{"formula": "Cu3InSnBi", "sg": "R3, rhombohedral", "case": "constrained to the Au3InSnBi lattice", "xc": "DFT-r2SCAN", "remark": "doubtful", "average DOS within approximately ±0.2 eV of the Fermi level [states/eV per atom]": 0.405}
{"formula": "cubic Sc3In", "xc": "MACE-MPA-0 (machine-learned potential)", "G_Hill [GPa]": 43.04, "E_Hill [GPa]": 103.2, "stiffness matrix element C11 [GPa]": 95.52, "stiffness matrix element C12 [GPa]": 37.78, "stiffness matrix element C44 [GPa]": 56.25, "Hill-averaged Poisson ratio": 0.199}
{"formula": "GaBSbAs", "sg": "Pmm2, orthorhombic", "xc": "v2-sregTM", "average DOS within approximately ±0.2 eV of the Fermi level [states/eV per atom]": 0.036}
{"formula": "Fe2PdB2", "sg": "P4/mbm", "xc": "DFT-PBEsol", "stiffness matrix element C44 [GPa]": 151.9, "Hill-averaged Poisson ratio": 0.330, "vL (polycrystal) [km/s]": 6.557, "transverse elastic wave velocity in the polycrystal [km/s]": 3.301, "Debye temperature (elastic) [K]": 523.7}